DFT results

formula	system	functional	strain-induced change in total energy [meV per atom]	average in-plane stress (tensile positive) [N/m]
tin disulfide (SnS2)	two-dimensional crystal, in-plane ε_xx = ε_yy = +4.5%	DFT (LDA)	39.55	3.507